## Ag18AuHg3In6 (space group P63/m)
r2SCAN meta-GGA results
ΔHf: -0.04 eV per atom

## Li2CdSiO4 (space group Pmn21)
r2SCAN meta-GGA results
ΔHf: -2.39 eV per atom

## In3Ir (space group P42/mnm)
r2SCAN meta-GGA results
V/N: 22.5 Å^3/atom

## H2MgO2Ra2 (space group I4/mmm)
HSE06 hybrid DFT results
calculated Eg^dir: 4.42 eV
calculated band-gap energy (incl. SOC): 3.96 eV
crystal density: 6.79 g/cm3
ΔE vs. competing phases: 14 meV per atom

## CLaO4Tl (space group P-6m2)
DFT (PBEsol) results
V/N: 15.8 Å^3/atom

## Ru3B2 (space group P-62m), (10-10) surface
r2SCAN meta-GGA results
surface energy per unit area: 3.18 J/m²

## Be12Se15Zn4 (space group I-43m), (110) face
r2SCAN+rVV10 results
surface energy per unit area: 0.64 J/m²

## Ga4Al2O9 (space group C2/m)
HSE06 hybrid DFT results
calculated Eg^dir: 4.83 eV
calculated band-gap energy (incl. SOC): 4.79 eV
ΔE vs. competing phases: 2 meV per atom

## Ba3SrTe4 (space group Pm-3m), (100) face
HSE06, as a correction to r2SCAN+rVV10 results
HSE06-calculated ionization energy (IE): 4.74 eV
electron affinity χ of the lowest-energy surface calculated with HSE06: 2.52 eV

## half-Heusler titanium cobalt antimonide (space group F-43m)
HSE06 hybrid DFT results
calculated Eg^dir: 2.39 eV

## Cd8Hg4Mg3S16Sn (space group P-4m2)
HSEsol results
ΔHf: -0.73 eV per atom

## Ni2O3 (dinickel trioxide) (space group R-3)
r2SCAN+U results
compression modulus: 214 GPa

## OSnTi8 (space group C2221), (010) face
r2SCAN meta-GGA results
surface energy per unit area: 1.64 J/m²

## Ca3Pd2 (space group R-3)
r2SCAN meta-GGA results
V/N: 25.9 Å^3/atom

## NiO2 (space group Pnma)
HSE06 hybrid DFT results
calculated Eg^dir: 2.21 eV

## CdClHHgS3Zn (space group P21/m), (001) face
r2SCAN+D3 results
semilocal IP: 7.10 eV
χ (semilocal DFT): 5.30 eV